Computed values

- half-Heusler ZrCoBi, electron carriers: HSE06 with spin–orbit coupling Seebeck coefficient (1e+18 cm⁻³ doping, 600 K) -720 μV/K, Seebeck coefficient (1e+19 cm⁻³ doping, 600 K) -522 μV/K, Seebeck coefficient (1e+20 cm⁻³ doping, 600 K) -324 μV/K, Seebeck coefficient (1e+21 cm⁻³ doping, 600 K) -139 μV/K
- In2GaAlTe4 (C2): r2SCAN+rVV10 and r2SCAN directionally averaged high-frequency permittivity 14.93